compound  space group  case  method  remark  O 1s BE shift referenced to the same crystallographic site in the pristine host [eV]  ΔE_B(O 1s) relative to the perfect-crystal O site average [eV]
Ga1 In1 O4 Zn1  P2/m  Zr_Ga defect, Ga and Zn ordered in rows, charge +1, atom: O with 1 Ga at 1.90 Å, 1 Zr at 2.00 Å and 2 Zn at 2.00 to 2.44 Å, 2.0 Å from the defect  HSE06 ΔSCF on r2SCAN geometries  such values missed their lab check  0.50  0.77